First-principles data

formula, case, theory, remark, result
Sn at the coincidence interface of Mo(110) with N-terminated TiN(111), "one solute atom per 0.98 nm², matched at 14:13 surface cells, rotated by 0.8°, TiN strained by 0.2% and -2.7%", r²SCAN, "not checked against measurements; an idealized interface, with no sites tried inside the TiN", "E_seg at the most favorable segregation site, relative to a substitutional site in bulk Mo (negative if bound) -0.40 eV"
Y at the Σ5 (210)[001] symmetric tilt grain boundary in bcc Mo, "substituting for Mo 2.4 Å from the boundary plane, one solute atom per 0.89 nm²", r²SCAN, this method missed its lab check, segregation energy relative to a substitutional site in bulk Mo (negative = favorable segregation) -0.58 eV